According to r2SCAN shifted to the HSE06 gap, AgTi<sub>4</sub>(PO<sub>4</sub>)<sub>6</sub> [P-1] has a n(589 nm) at 14° from the a axis of 1.62, a refractive index at 21° from [001] at a wavelength of 589 nm of 1.71 and a refractive index at 589 nm for light polarized at 32° to b of 1.85.
According to r2SCAN+rVV10 shifted to the HSE06 gap, C<sub>3</sub>H<sub>4</sub>BN<sub>2</sub>Cl<sub>3</sub> [P-1] has a refractive index at 40° from [001] at a wavelength of 589 nm of 1.63, a refractive index at 589 nm for light polarized at 36° to b of 1.76 and a n(589 nm) at 36° from the a axis of 1.80.
According to r2SCAN shifted to the HSE06 gap + SOC, Ba2BiScO5 [Cmc21] has an index of refraction along a at a wavelength of 589 nm of 2.33, a refractive index along the b axis at 589 nm of 2.21 and a refractive index at 589 nm for light polarized along c of 2.23.
At the r2SCAN+U+rVV10 shifted to the HSE06 gap level, Fe<sub>2</sub>IrBr<sub>8</sub> [Cm] shows a refractive index along the b axis at 589 nm of 2.20, a n(589 nm) at 39° from the a axis of 2.38 and a refractive index at 39° from [001] at a wavelength of 589 nm of 2.79.